## polar orthorhombic (Pca21) HfO2 with Mg on 3.12% of the cation sites and compensating vacancies on 1.56% of the O sites, (111) film biaxially strained by -1%, one Hf31MgO63 SQS, P reversal in 32 f.u., lowest path found, path unconstrained
DFT (PBEsol) results
remark: not checked against measurements
switching barrier: 27.2 meV per formula unit

## Ge-doped polar orthorhombic Hf0.5Zr0.5O2 (Pca2₁) with Ge on 3.12% of cation sites, zero pressure, single Zr16Hf15GeO64 SQS realization, lowest switching path found with all atoms free to move independently, 32 f.u.
DFT (PBEsol) results
remark: not checked against measurements
switching barrier: 33.0 meV per formula unit

## polar orthorhombic (Pca21) Hf0.5Zr0.5O2 with Sc on 6.25% of the cation sites and compensating vacancies on 1.56% of the O sites, (001) film biaxially strained by +1%, one Hf15Zr15Sc2O63 SQS, P reversal in 32 f.u., lowest path found, path unconstrained
r2SCAN meta-GGA results
remark: not checked against measurements; the path passes a structure below both polar states
switching barrier: 16.7 meV per formula unit

## cation-codoped polar orthorhombic ZrO2 containing Y (6.25% of cation sites) and Ta (6.25% of cation sites), no applied stress, one quasirandom Zr28Y2Ta2O64 supercell, single-domain homogeneous reversal, Pbcm-mediated, O crossing from one side of the cation planes to the other
r²SCAN+rVV10 results
remark: not checked against measurements
switching barrier: 126.5 meV per formula unit
energy of the reversed state relative to the start, with the dopants left in place: -0.2 meV per formula unit
spontaneous polarization (half the charge switched along c): 66.8 μC/cm²

## wurtzite AlN with Sc on 27.1% of the cation sites, (0001) film at +1% biaxial strain, one quasi-random Al35Sc13N48 cell, lowest unconstrained path found for polarization reversal in 48 formula units
HSE06 on r²SCAN+rVV10 geometries results
remark: not checked against measurements
switching barrier: 63.3 meV per formula unit

## polar orthorhombic (Pca21) HfO2 with Al on 6.25% of the cation sites and compensating vacancies on 1.56% of the O sites, film orientation (001), biaxial strain -2%, one Hf30Al2O63 SQS, switching path: uniform, via tetragonal
r²SCAN+rVV10 results
remark: not checked against measurements
switching barrier: 73.1 meV per formula unit
energy of the reversed state relative to the start, with the dopants left in place: 39.7 meV per formula unit
spontaneous polarization (half the charge switched along c): 52.0 μC/cm²

## vacancy-compensated HfO2:La (space group Pca21, 6.25 at.% La on a cation basis, 1.56% of O sites empty, dopants filling neighboring cation planes ⊥ c in turn), σ = 0, Hf30La2O63 cell, lowest unconstrained +P → −P path found for 32 f.u.
HSE06 on r²SCAN+rVV10 geometries results
remark: not checked against measurements
switching barrier: 39.7 meV per formula unit

## Gd–Si co-doped polar o-phase Hf0.5Zr0.5O2 (Pca2_1) with Gd on 12.5% and Si on 6.25% of cation sites, compensated by vacancies on 3.12% of O sites, no applied stress, one quasirandom Hf13Zr13Gd4Si2O62 supercell, single-domain homogeneous reversal, Pbcm-mediated, O crossing from one side of the cation planes to the other
DFT (PBEsol) results
remark: not checked against measurements; a more distorted form of the stress-free polar phase is lower
switching barrier: 168.0 meV per formula unit
energy of the reversed state relative to the start, with the dopants left in place: 30.7 meV per formula unit
spontaneous polarization (half the charge switched along c): 71.4 μC/cm²

## orthorhombic Pca2_1 Hf0.5Zr0.5O2 doped with Ge on 3.12% of the cation sites, with uncompensated vacancies on 1.56% of the O sites, unstressed, one Zr16Hf15GeO63 SQS, uniform polarization inversion, polar → tetragonal → reversed polar
HSE06 on r²SCAN+rVV10 geometries results
remark: not checked against measurements
switching barrier: 44.3 meV per formula unit

## orthorhombic Pca2_1 HfO2 doped with Sn on 6.25% of the cation sites, with uncompensated vacancies on 3.12% of the O sites, no applied stress, one quasirandom Hf30Sn2O62 supercell, single-domain homogeneous reversal, Pbcm-mediated, O crossing from one side of the cation planes to the other
DFT-LDA results
remark: not checked against measurements
switching barrier: 137.6 meV per formula unit
energy of the reversed state relative to the start, with the dopants left in place: -0.1 meV per formula unit
spontaneous polarization (half the charge switched along c): 65.9 μC/cm²

## La-substituted wurtzite GaN (16.7% cation-site substitution), (0001) layer under equibiaxial strain of +1%, one Ga40La8N48 special quasi-random cell, domain-wall-free polarity inversion through the h-BN-like layered structure
r²SCAN+rVV10 results
remark: not checked against measurements
switching barrier: 422.7 meV per formula unit
energy of the reversed state relative to the start, with the dopants left in place: 8.8 meV per formula unit
spontaneous polarization (half the charge switched along c): 116.3 μC/cm²

## Sr-substituted wurtzite ZnO (33.3% cation-site substitution), zero pressure, single Zn32Sr16O48 SQS realization, lowest switching path found with all atoms free to move independently, 48 f.u.
DFT-LDA results
remark: not checked against measurements; the path passes a structure below both polar states
switching barrier: 10.1 meV per formula unit

## In-substituted wurtzite Al0.83Sc0.17N (12.5% cation-site substitution), cell relaxed to zero stress, single Al34Sc8In6N48 SQS, all units switched together via the layered hexagonal phase
r2SCAN meta-GGA results
remark: not checked against measurements
switching barrier: 204.6 meV per formula unit
energy of the reversed state relative to the start, with the dopants left in place: 3.1 meV per formula unit
spontaneous polarization (half the charge switched along c): 121.3 μC/cm²

## Ce-doped polar orthorhombic ZrO2 (Pca2₁) with Ce on 6.25% of cation sites, (001) film biaxially strained by +1%, one Zr30Ce2O64 SQS, P reversal in 32 f.u., lowest path found, path unconstrained
DFT (PBEsol) results
remark: not checked against measurements
switching barrier: 32.6 meV per formula unit

## wurtzite Zn0.67Mg0.33O with Y on 8.33% of the cation sites and compensating vacancies on 4.17% of the cation sites, stress-free, one quasi-random Zn26Mg16Y4O48 cell, uniform polarization reversal through the layered hexagonal structure
DFT (PBEsol) results
remark: not checked against measurements; includes an atom's hop to another site
switching barrier: 52.3 meV per formula unit
energy of the reversed state relative to the start, with the dopants left in place: 1.4 meV per formula unit

## polar orthorhombic (Pca21) Hf0.5Zr0.5O2 with Gd on 6.25% of the cation sites, Si on 3.12% of the cation sites and compensating vacancies on 1.56% of the O sites, stress-free, one quasi-random Zr15Hf14Gd2SiO63 cell, uniform polarization reversal with the polar and spacer layers swapping roles
r2SCAN meta-GGA results
remark: not checked against measurements; includes an atom's hop to another site
switching barrier: 30.4 meV per formula unit
energy of the reversed state relative to the start, with the dopants left in place: 21.8 meV per formula unit
spontaneous polarization (half the charge switched along c): 40.7 μC/cm²

## In-substituted wurtzite AlN (16.7% cation-site substitution), (0001) film biaxially strained by +3%, one Al40In8N48 SQS, P reversal in 48 f.u., lowest path found, path unconstrained
r2SCAN meta-GGA results
remark: not checked against measurements
switching barrier: 77.2 meV per formula unit

## polar orthorhombic (Pca21) HfO2 with Sr on 3.12% of the cation sites and compensating vacancies on 1.56% of the O sites, biaxially strained (+1%) (001) film, single Hf31SrO63 SQS, coherent polarization reversal, O-crossing path through Pbcm (cation planes traversed)
DFT (PBEsol) results
remark: not checked against measurements
switching barrier: 165.6 meV per formula unit
energy of the reversed state relative to the start, with the dopants left in place: -0.1 meV per formula unit
spontaneous polarization (half the charge switched along c): 66.7 μC/cm²

## wurtzite GaN with Gd on 16.7% of the cation sites, (0001) film at +1% biaxial strain, one quasi-random Ga40Gd8N48 cell, lowest unconstrained path found for polarization reversal in 48 formula units
r²SCAN+rVV10 results
remark: not checked against measurements
switching barrier: 86.2 meV per formula unit

## polar orthorhombic (Pca21) ZrO2 with Gd on 6.25% of the cation sites and compensating vacancies on 1.56% of the O sites, biaxially strained (-2%) (001) film, single Zr30Gd2O63 SQS, coherent polarization reversal by exchange of the polar and nonpolar spacer layers
DFT (PBEsol) results
remark: not checked against measurements
switching barrier: 23.9 meV per formula unit
energy of the reversed state relative to the start, with the dopants left in place: 13.9 meV per formula unit
spontaneous polarization (half the charge switched along c): 52.7 μC/cm²

## polar orthorhombic (Pca21) HfO2 with Y on 3.12% of the cation sites and F on 1.56% of the anion sites, stress-free, one quasi-random Hf31YO63F cell, uniform polarization reversal through the tetragonal structure
HSE06 on r²SCAN+rVV10 geometries results
remark: not checked against measurements
switching barrier: 77.9 meV per formula unit

## wurtzite AlN with Lu on 16.7% of the cation sites, (0001) film at 0% biaxial strain, one quasi-random Al40Lu8N48 cell, uniform polarization reversal through the layered hexagonal structure
DFT-LDA results
remark: not checked against measurements
switching barrier: 345.8 meV per formula unit
energy of the reversed state relative to the start, with the dopants left in place: 2.6 meV per formula unit
spontaneous polarization (half the charge switched along c): 122.7 μC/cm²

## w-ZnO containing uncompensated V_O at 2.08% of the O sites, σ = 0, Zn48O47 cell, lowest unconstrained +P → −P path found for 48 f.u.
DFT-LDA results
remark: not checked against measurements
switching barrier: 64.1 meV per formula unit

## polar orthorhombic (Pca21) ZrO2 with Mg on 3.12% of the cation sites and compensating vacancies on 1.56% of the O sites, film orientation (111), biaxial strain +1%, one Zr31MgO63 SQS, switching path: uniform, via tetragonal
r²SCAN+rVV10 results
remark: not checked against measurements
switching barrier: 26.2 meV per formula unit
energy of the reversed state relative to the start, with the dopants left in place: 7.0 meV per formula unit
spontaneous polarization (half the charge switched along c): 46.7 μC/cm²
spontaneous polarization (normal to the film): 26.9 μC/cm²